DFT results

Task: estimate the HSE06 + one-dimensional multiphonon theory result for a C atom occupying an O lattice site in alpha-quartz silica (total magnetic moment 1 μB for q = +1 and 2 μB for q = 0, metastable configuration at q = 0) (remark: one charge is never the lowest (negative U); one vibration describes it poorly; from an extrapolated curve; near or past the s-wave limit, so it only shows fast capture; such values missed their lab check badly, and real capture can be far faster).
Answer: direct nonradiative multiphonon electron capture cross section at T = 300 K, initial charge state +1 3e-13 cm², direct nonradiative multiphonon electron capture cross section at T = 150 K, initial charge state +1 6.7e-13 cm², direct nonradiative multiphonon electron capture cross section at T = 450 K, initial charge state +1 1.8e-13 cm², direct multiphonon rate coefficient for electron capture at T = 300 K into the defect with initial charge q = +1 5.1e-06 cm³/s and thermal activation energy of σ_n near 300 K, electron capture at q = +1 -0.03 eV

Task: estimate the RPBE//rev-vdW-DF2 result for the reaction NH* → H* + N* on Mo(111) (remark: not checked against measurements).
Answer: reaction energy at infinite separation of the adsorbed species -0.40 eV

Q: What does r2SCAN ΔSCF on HSE06 geometries give for a Si atom (bonded to 4 O at 1.59 to 1.65 Å; 5.0 Å into the amorphous SiO2 from the interface) in a stack of amorphous-SiO₂/β-Ga₂O₃(001) stack (remark: atoms' shifts narrowly missed their lab check; one small model of the interface; the frozen core made Si's shifts 12% too large in test molecules)?
A: The E_B − ⟨E_B⟩ for Si 2p (average taken inside the amorphous SiO₂) is 0.13 eV.

Q: What does B2GP-PLYP-D3(BJ)//ωB97X-D3(BJ) give for the dissociative (e,2e) reaction of gas-phase WI yielding W⁺ and atomic I (remark: not checked against measurements; includes a large, rough spin-orbit shift)?
A: The thermochemical threshold at 0 K is 10.63 eV.

Task: estimate the HISS result for F on O's site in amorphous Ga-Zn oxide (Ga:Zn = 1:5) (at an O site originally bonded to Zn at 1.96 Å, Zn at 2.00 Å, Zn at 2.02 Å, Zn at 2.03 Å, Fermi level at the conduction band minimum, against ½F2 and ½O2) (remark: a learned potential made the glass; not checked against measurements; one site in one model).
Answer: E_form, charge state +1 -0.11 eV

Task: estimate the r2SCAN+rVV10 result for 3-hexyne adsorbed on diamond(100)-(2×1), with one H on each dimer atom (molecular adsorbate, areal density 0.99 nm⁻²).
Answer: shortest non-bonded adsorbate C to surface H distance 2.75 Å

Task: estimate the r2SCAN+rVV10 result for polar orthorhombic (Pca21) ZrO2 with La on 3.12% of the cation sites, Ga on 3.12% of the cation sites and compensating vacancies on 1.56% of the O sites (stress-free, one quasi-random Zr30LaGaO63 cell, uniform polarization reversal with the polar and spacer layers swapping roles).
Answer: average anion displacement relative to the cations 0.520 Å and path-averaged Z* per anion -1.97 e

Task: estimate the r2SCAN+rVV10 result for the reaction Al-O + NH3 → Al-NH2 + H-O of one molecule with one Al-O bond in glassy Al₂O₃ (one site chosen for a low-lying transition state, bond length 1.88 Å, 5 O on the attacked Al, 3 Al on the leaving O at 94° and 131° to the bond, molecule alongside prior to reaction) (remark: a learned potential made the glass; other bonds change too).
Answer: interatomic distance from the attacked Al center to the leaving-group O 1.91 Å, internuclear distance r between the attacked aluminum and the nitrogen of the attacking molecule 3.15 Å, distance between the N of the molecule and the transferred H 1.03 Å and O(leaving)–H(transferred) distance 1.99 Å

Q: What does DFT-LDA give for wurtzite AlN with O on 6.25% of the anion sites and compensating vacancies on 2.08% of the cation sites ((0001) film at +1% biaxial strain, Al47N45O3 cell) (remark: the same calculation in r2SCAN+rVV10 missed its lab check)?
A: The thickness-mode electromechanical coupling coefficient kt² is 10.5 %.

Q: What does r2SCAN meta-GGA give for the O interstitial in Ir (iridium) (Fm-3m) (most stable position, O coordination: 4 Ir, O source: O₂(g)) (remark: this method missed its lab check on heats of solution)?
A: The dissolution energy neglecting zero-point vibrations is 2.23 eV and the dissolution energy including zero-point vibrational energy is 2.30 eV.

Q: What does ωB97X-D3(BJ) give for gaseous acac (name: the neutral radical of the acetylacetonato ligand)?
A: The lowest Hirshfeld spin population on one C atom that bears no H is 0.00, the highest Hirshfeld spin population on one C atom that bears no H is 0.01, the Hirshfeld N_α − N_β for each O atom is 0.20 and the Hirshfeld spin population of the CH fragment is 0.59.

Q: What does r2SCAN+rVV10 give for Ti-substituted Pca2₁ Hf₀.₅Zr₀.₅O₂, 3.12% of cation sites (stress-free, one Zr₁₆Hf₁₅TiO₆₄ SQS, homogeneous ferroelectric reversal along the tetragonal-mediated path) (remark: not checked against measurements)?
A: The activation barrier for ferroelectric switching is 56.2 meV per formula unit, the energy difference between the reversed and initial states at fixed dopant positions is -0.1 meV per formula unit and the half the switched polarization along c is 53.7 μC cm⁻².

Task: estimate the r2SCAN+rVV10 result for zb-Al₀.₇₅Sc₀.₂₅N:Lu with Lu on 8.33% of cation sites (zero pressure, one Al₃₂Sc₁₂Lu₄N₄₈ SQS).
Answer: CN_eff(Al) 4.0, mean bond distance of Al to its bonded neighbours 1.915 Å, CN_eff(Sc) 4.0, mean bond distance of Sc to its bonded neighbours 2.072 Å, CN_eff(Lu) 4.0 and mean bond distance of Lu to its bonded neighbours 2.147 Å

Q: What does r2SCAN-D4//ωB97X-D3(BJ) give for the gas-phase dissociative electron attachment e⁻ + BCl2(OtBu) → BCl(OtBu)⁻ (as loosely held pieces) + Cl (remark: not checked against measurements)?
A: The thermochemical threshold at 0 K is 3.99 eV.

Q: What does rev-vdW-DF2 give for Rh(CO)4 adsorbed on Rh(111) precovered with 4.0 O per nm² (1.01 nm² cell) (remark: a ligand is bound by another atom than usual; the layer rearranges into a higher form than its reference, and a lower one may exist; the search may have missed a lower arrangement of the layer)?
A: The total net Bader charge summed over the adsorbate atoms is -0.34 e, the Δφ on adsorption is 0.20 eV and the maximum harmonic vibrational wavenumber of the adsorbate is 2053 cm⁻¹.

Q: What does scalar-relativistic r2SCAN give for a neutral Fe atom interacting with a neutral Se atom in vacuum (lowest electronic state located, positive if the negative end points away from Se)?
A: The dipole moment with the atoms 0.25 Å apart is -0.10 D, the dipole moment with the atoms 0.3 Å apart is 1.07 D, the dipole moment with the atoms 0.35 Å apart is 0.70 D, the dipole moment with the atoms 0.4 Å apart is 0.78 D, the dipole moment with the atoms 0.45 Å apart is 3.08 D and the dipole moment with the atoms 0.5 Å apart is 4.34 D.

Q: What does HSE06 on r2SCAN+rVV10 geometries give for hexagonal GaN (layered, basal planes fixed flat) with 18.8% Be cation-site occupancy and a compensating N-site vacancy fraction of 6.25% (zero pressure, one Ga₃₉Be₉N₄₅ SQS) (remark: not checked against measurements)?
A: The VBO vs. wurtzite phase, anion-site alignment is 0.32 eV and the conduction band minimum relative to that of the wurtzite phase, anion-aligned is 0.13 eV.

Task: estimate the r2SCAN+rVV10//rev-vdW-DF2 result for the reaction CH3CH(CH3)NCH(O)CHNCH(CH3)CH3* → iPr-dad* + O* on Ni(111) (iPr-dad: 1,4-diisopropyl-1,4-diazabutadiene) (remark: the same calculation in rev-vdW-DF2 missed its lab check; its magnetic state may differ from rev-vdW-DF2's).
Answer: activation barrier relative to the adsorbed reactant 0.41 eV

Q: What does r2SCAN+rVV10 give for a shorted metal-ferroelectric-metal structure of Pca2_1 Hf₀.₅Zr₀.₅O₂(001) with Nb-terminated NbN(111) as top and bottom electrodes (8 cation planes thick, ordered alloy, rock-salt NbN strained to fit the film, abrupt single-domain model, polarization counted from cubic fluorite, at the interface that the polarization points toward) (remark: not checked against measurements; an electrode reconstructed; the film reconstructed here)?
A: The interfacial O–Nb contact density (O in the film, Nb in the electrode) is 18.9 per nm², the shortest O(film)–Nb(electrode) distance is 2.13 Å, the mean contact distance between the film's oxygen and the electrode's niobium atoms is 2.22 Å, the interfacial Zr–N contact density (Zr in the film, N in the electrode) is 1.3 per nm², the shortest Zr(film)–N(electrode) distance is 2.15 Å and the mean contact distance between the film's zirconium and the electrode's nitrogen atoms is 2.15 Å.

Q: What does CCSD(T)//PBE0-D3(BJ) give for the gas-phase reaction As(OEt)3 + HF → AsF(OEt)2 + EtOH (remark: not checked against measurements)?
A: The enthalpy of reaction at 298 K is -19.8 kJ mol⁻¹.

Q: What does r2SCAN+rVV10 give for a shorted FeCAP made of (001)-oriented Pca21 Hf₀.₅Zr₀.₅O₂ and Ru(0001) electrodes (d = 8 cation planes, ordered cation sublattice, hcp Ru strained to be commensurate with the film, one domain, abrupt junctions, P referred to the cubic fluorite parent phase) (remark: not checked against measurements)?
A: The mean cation–anion relative polar displacement along the plane normal in the bulk is 0.29 Å.

Task: estimate the scalar-relativistic CCSD(T) result for a neutral Cu atom interacting with a neutral La atom in vacuum (ΔE = E_pair − ΣE_atom, lowest electronic state identified) (remark: not checked against measurements; less sure, as one determinant describes the pair poorly).
Answer: energy relative to the separated atoms at R = 2 Å 0.450 eV

Task: estimate the r2SCAN-D4//ωB97X-D3(BJ) result for the gas-phase dissociative electron attachment e⁻ + PCl2(NEtMe) → PCl2 + NEtMe⁻ (remark: not checked against measurements).
Answer: thermochemical threshold at 0 K 2.27 eV

Task: estimate the B2GP-PLYP-D3(BJ)//ωB97X-D3(BJ) result for the gas-phase dissociative electron attachment e⁻ + Mg(OH)(OtBu) → Mg(OtBu) + OH⁻ (remark: not checked against measurements).
Answer: thermochemical threshold at 0 K 2.85 eV

Task: estimate the rev-vdW-DF2 result for CCOH* → CCO* + H* on Ru(10-15).
Answer: O-H bond length in the transition state (breaking bond) 1.43 Å, magnitude of the imaginary frequency at the transition state in the rigid-slab approximation 1290 cm⁻¹, q_ads(TS), net Bader charge -0.86 e and ΔE_ZPE‡ for the forward reaction -0.20 eV

Task: estimate the PBE0-D3(BJ) result for gaseous [Zn(NEt2)2]2.
Answer: shortest Zn–N bond distance between the central atom and a ligand 1.834 Å, maximum Zn-N distance between the central atom and its ligands 2.057 Å, central Zn atomic charge from intrinsic atomic orbitals 1.37 e, central-atom Zn charge from Bader charge analysis 1.10 e and separation of the two central atoms 2.781 Å

Q: What does r2SCAN+rVV10 give for HfCl₄ adsorbed on clean cubic TaN(100) (distorted) (molecular adsorbate, areal density 0.65 nm⁻²) (remark: the thin slab distorts; the surface is metastable, as it has a lower form)?
A: The q_ads (Bader, net) is -0.75 e and the ΔΦ is 0.25 eV.

Task: estimate the r2SCAN meta-GGA result for H_O (one H on an O site) in amorphous In-Ga-Zn oxide with In:Ga:Zn = 1:3:2 (charge +1, H coordinated by 2 In (1.82 Å, 1.99 Å), nearest-neighbour O of H at 2.60 Å) (remark: a learned potential made the glass; this method's wavenumbers just missed their lab check).
Answer: highest-frequency H vibrational mode (harmonic) 1486 cm⁻¹ and Bader net charge on hydrogen -0.43 e

Task: estimate the r2SCAN ΔSCF on r2SCAN+rVV10 geometries result for a C atom (bonded to 3 H and C) of intact adsorbed EtOH on Si(100)-p(2×2) (clean, buckled dimers) (adsorbed at an areal density of 0.85/nm²).
Answer: binding energy E_b of the carbon 1s level with respect to the vacuum level of the surface without adsorbates (calibrated to one measured line) 291.05 eV

Task: estimate the r2SCAN-D4//ωB97X-D3(BJ) result for dissociative electron capture by gaseous LaCl₂I to give LaClI⁻ and atomic chlorine (remark: not checked against measurements).
Answer: thermochemical threshold at 0 K 3.95 eV

Q: What does HSE06 hybrid DFT give for TiRuGe (Ima2) (r2SCAN-optimized geometry with lattice parameters c < a < b)?
A: The G/A (ballistic) across (001) is 0.119 ×10¹⁵ S/m², the G/A (ballistic) across (100) is 0.212 ×10¹⁵ S/m², the G/A (ballistic) across (010) is 0.0828 ×10¹⁵ S/m², the G/A (ballistic) across (110) is 0.196 ×10¹⁵ S/m², the G/A (ballistic) across (101) is 0.174 ×10¹⁵ S/m² and the G/A (ballistic) across (011) is 0.116 ×10¹⁵ S/m².

Task: estimate the PBE0-D3(BJ) result for the gas-phase reaction InH2(OiPr) → InH3 + Me2CO (remark: not checked against measurements).
Answer: single-step barrier height in enthalpy at 298 K 89.8 kJ mol⁻¹ and entropy of activation at 298 K and 1 bar (one step) -13 J/(mol K)